r²SCAN+rVV10 predicts that a vacuum-separated Hf0.5Zr0.5O2 (110) slab containing 8 cation layers and constructed from the monoclinic structure (space group P21/c) (ordered in alternate Hf and Zr planes, both in-plane lattice constants strained by +3%, zero adsorbate coverage) (remark: the same calculation in HSE06 missed its lab check; the k-mesh can miss a band edge) has an E_vac − E_VBM(bulk) averaged over both surfaces of 6.11 eV. one-shot HSE06 on r²SCAN+rVV10 orbitals and geometries gives a Pca2_1 HfO2 (111) slab in vacuum (3 cation layers) (polar along c, both faces bare) (remark: not checked against measurements; the k-mesh can miss a band edge) an ionization potential of the positively poled surface of 6.80 eV, an IP on the negative side of the polarization of 7.99 eV, an electron affinity (EA) on the face with positive polarisation charge of 1.79 eV, an EA of the negatively polarized surface of 2.98 eV and a calculated band-gap energy (counting any surface states) of 5.01 eV.